As1 I1 Na4 (I41/amd) by r²SCAN -> volume 30.8 Å³ per atom